DFT results

monoclinic VTiO$_{4}$ [Pc], (010)-plane biaxial strain: -3% by PBEsol -> lattice constant a 5.252 Å, unit-cell edge length b 4.716 Å, c 5.237 Å, density 4.605 g cm⁻³, average nearest-neighbor distance 1.889 Å, minimum first-shell coordination distance d$_{min}$ of Ti 1.922 Å
Ge4SSe2Te [Pm], -1% biaxial strain in the (001) plane by rev-vdW-DF2 -> lattice constant a 4.431 Å, unit-cell edge length b 3.875 Å, c 11.13 Å, density 5.282 g cm⁻³, average nearest-neighbor distance 2.554 Å, minimum first-shell coordination distance d$_{min}$ of S 2.424 Å